DFT results

- AgSb₃Sn₂ (Cc), Ga_Sn (site 2 of 2), substituted fraction x = 1/12: r2SCAN a-axis lattice constant 7.895 angstrom, lattice parameter b 13.75 angstrom, c lattice constant 7.878 angstrom, avg. dopant–NN distance (4 neighbors) 2.684 angstrom, change in average atomic volume -1.455 %